{"formula": "La6Ga2As7", "sg": "R-3", "case": "no spin", "xc": "r²SCAN", "volume per atom [A^3/atom]": 27.7}